Calculated properties

CsRbPbCl4 [I4mm]; r²SCAN+rVV10; m_e* in the ab plane: 0.29 mₑ; conduction-band effective mass along c: 5.1 mₑ
AmO4Rb2 [I4/mmm, tetragonal]; r²SCAN; m_e* in the ab plane: 2.8 mₑ